Calculated properties

r2SCAN meta-GGA run on MgSiAs2O8 in Amm2, -1% uniaxial strain along [010] finished: unit-cell parameter a = 5.805 Å, unit cell dimension b = 6.331 Å, unit cell dimension c = 7.256 Å, crystal density = 4.112 g/cm³, mean nearest-neighbour distance = 1.713 Å, shortest bond length from Si to its first coordination sphere = 1.797 Å
GGA-PBE run on Co₄Ge₇Ti₄ in I4/mmm, no. 139 finished: unit-cell parameter a = 12.88 Å, unit cell dimension c = 5.094 Å
GGA-PBEsol run on TaNbAsP in Cm finished: unit-cell parameter a = 11.94 Å, unit cell dimension b = 3.363 Å, unit cell dimension c = 10.16 Å, crystal density = 9.669 g/cm³, mean nearest-neighbour distance = 2.535 Å, β angle of the conventional unit cell = 106.4 °
GGA-PBEsol run on bcc Ta, 12 GPa finished: unit-cell parameter a = 3.225 Å, crystal density = 17.92 g/cm³, mean nearest-neighbour distance = 2.793 Å, shortest bond length from Ta to its first coordination sphere = 2.793 Å, longest Ta–X distance (X = first-shell neighbor) = 2.793 Å, ΔV/V = -5.044 %; vs experiment: Ta (Im-3m) at ambient pressure: density = 16.654 g/cm³ (given as specific gravity); Ta (bcc, Im-3m) at ambient pressure: a = 3.303 Å (bulk)
GGA-PBEsol run on AsIn₃N₂ in Imm2, no. 44, ε_biax = -1% in the (001) plane finished: unit-cell parameter a = 3.696 Å, unit cell dimension b = 11.25 Å, unit cell dimension c = 5.423 Å, crystal density = 6.588 g/cm³, mean nearest-neighbour distance = 2.238 Å, shortest bond length from As to its first coordination sphere = 2.579 Å
GGA-PBEsol run on Cd₃Se₂Te in Cmc2₁, no. 36, ε_biax = -1% in the (010) plane finished: unit-cell parameter a = 4.357 Å, unit cell dimension b = 22.63 Å, unit cell dimension c = 7.248 Å, crystal density = 5.788 g/cm³, mean nearest-neighbour distance = 2.655 Å, shortest bond length from Cd to its first coordination sphere = 2.620 Å
r2SCAN meta-GGA run on Cl₆GaLiPd in P3̄1c, no. 163 finished: unit-cell parameter a = 6.133 Å, unit cell dimension c = 11.08 Å, crystal density = 3.643 g/cm³, mean nearest-neighbour distance = 2.408 Å
GGA-PBEsol run on Si3GeSn2 in Imm2, -2% uniaxial strain along [010] finished: unit-cell parameter a = 4.121 Å, unit cell dimension b = 4.051 Å, unit cell dimension c = 17.71 Å, crystal density = 4.430 g/cm³, mean nearest-neighbour distance = 2.489 Å, shortest bond length from Si to its first coordination sphere = 2.415 Å